formula; space group; system; functional; result
Sr4La3Pd17; #215; point defect V_Pd×, Pd-rich regime; DFT-r2SCAN; formation energy -0.25 eV
MgZn2TeSe2; #4; -; r2SCAN+rVV10; "ρ_calc 4.77 g cm⁻³; atomisation energy per atom 3.08 eV/atom"
TlAsO3; #148; (0001)-oriented surface; band alignment in G0W0 (on r2SCAN's bands); "IP (G0W0, most stable surface) 6.32 eV; G0W0 electron affinity 1.95 eV"
CsNaLiSb; #31; -; r2SCAN+rVV10; magnetic moment per atom 0.00 Bohr magnetons per atom